DFT results

According to GGA-PBEsol, a neutral Vac_In center (site 2 of 2) in ordered In₀.₅Al₀.₅P₀.₇₅As₀.₂₅ (space group Cm, No. 8) (biaxial ε∥ = +0.5%, (001) plane in the ordered lattice's basis, cell size 48 atoms) has an average displacement of first-nearest-neighbor atoms away from the defect site of -0.207 Å and a max. displacement of host atoms of 0.384 Å.
According to r2SCAN+D4, a neutral Vac_Ga center in ordered In₀.₅AlGa₀.₅O₃ (space group R3, No. 146) (40-atom supercell) has a net magnetic moment of the simulation cell (spin only) of 3 μ_B and a largest local magnetic moment (spin contribution) of 0.582 μ_B.
At the r2SCAN+rVV10 level, a neutral Ge_S center in ordered GeS₀.₂₅Se₀.₇₅ (space group Pm, No. 6) (32-atom supercell, referenced to the pure elements) (remark: doubtful: it includes the strain energy of another functional's geometry) shows a formation energy of 2.50 eV.
At the DFT-LDA level, 1T-PtTe₂ (remark: doubtful) shows a mean density of states in a window of roughly ±0.4 eV centred on EF of 0.395 states/eV per atom.
At the RPBE level, Li₃Ag (0001) (space group P6₃/mmc, No. 194) (film 4.6 angstroms in thickness) (remark: doubtful: it includes the strain energy of another functional's geometry) shows a surface energy per unit area of 0.58 J/m².
According to LAK, a neutral Nᵢ center in V₂NbN₃ (space group P6̄m2, No. 187) (24-atom supercell) has a mean density of states in a window of roughly ±0.4 eV centred on EF of 0.254 states/eV per atom.
At the GGA-PBEsol level, a Mo_Fe center in α-Fe (1 of 32 replaced) (remark: doubtful) shows a mean density of states in a window of roughly ±0.4 eV centred on EF of 0.869 states/eV per atom, a spin polarisation of the electronic states near the Fermi level of 27.51 %, a net magnetic moment of the simulation cell (spin only) of 65.59 μ_B and a largest local magnetic moment (spin contribution) of 2.329 μ_B.
According to EAM (force field), Ni₃Fe₄Pd₂Co₃ (space group P321, No. 150) has a K0 of 151 GPa.